formula  space group  functional  remark  result
Sc3Ge  Pm-3m  PBEsol  doubtful  total EPC strength λ 1.202; electronic mean free path ℓ at 300 K 1.107 nm
In2Sb  P63/mmc  r²SCAN  -  lowest optical-branch frequency at the BZ center (negative for an imaginary mode) -42.59 cm⁻¹
TaW2Cr  Imm2  AM05  -  near-Fermi-level density of states (DOS, window half-width ≈ 0.2 eV) 0.421 states/eV per atom; average Fermi velocity 6.737 10⁵ m/s
Mg4Hg2Se4TeS  Cm  PBEsol  -  bulk elastic modulus 46 GPa